Relaxed structures from a DFT study of the aqueous cleavage of the Si-O bond of Si(CH3)2-O in the ring Si(CH3)2O(SiH2O) (a cluster model of a low-k organosilicate) by OH⁻; 3 further explicit waters

They can include metastable forms and fragments. Learned potentials proposed many of the starting structures.

The reactants' complex (2 C, 15 H, 6 O and 2 Si atoms, charge -1, singlet), relaxed in B3LYP-D4 in a continuum of water:
25
pbc="F F F"
C 0.519 -1.59 -2.426
Si 0.11 0.18 -2.142
C 1.537 1.338 -2.178
O -0.878 0.406 -0.754
Si -2.173 0.931 -1.697
O -1.222 0.719 -3.063
O -0.706 -1.626 1.287
O -0.3 -0.656 5.375
O 0.768 -0.304 3.038
O 0.303 1.787 1.493
H -0.385 -2.217 -2.384
H 1.229 -1.94 -1.658
H 0.995 -1.718 -3.412
H 1.212 2.374 -1.998
H 2.269 1.057 -1.402
H 2.045 1.29 -3.156
H -2.542 2.335 -1.444
H -3.336 0.028 -1.639
H -0.835 -0.969 0.578
H 0.136 -0.54 4.459
H -0.709 -1.533 5.348
H -0.121 -1.149 1.958
H 1.694 -0.585 3.01
H 0.513 1.003 2.094
H -0.124 1.379 0.717

The products' complex (2 C, 15 H, 6 O and 2 Si atoms, charge -1, singlet), relaxed in B3LYP-D4 in a continuum of water:
25
pbc="F F F"
C -1.201 0.384 -2.537
Si -0.979 0.793 -0.737
C -2.15 2.088 -0.119
O -1.188 -0.58 0.156
Si -0.606 -2.125 0.341
O 0.99 -2.201 0.417
O 0.558 1.38 -0.476
O 2.069 -1.161 2.569
O 1.241 1.488 2.265
O 2.381 -0.529 -1.023
H -0.464 -0.37 -2.86
H -1.07 1.281 -3.164
H -2.208 -0.022 -2.724
H -1.974 2.3 0.948
H -2.026 3.027 -0.682
H -3.194 1.755 -0.236
H -1.259 -2.619 1.588
H -1.151 -2.916 -0.805
H 1.885 -1.222 -0.472
H 1.641 -1.6 1.764
H 1.675 -1.601 3.337
H 1.527 0.556 2.412
H 0.987 1.512 1.318
H 1.298 0.761 -0.723
H 3.218 -0.381 -0.557
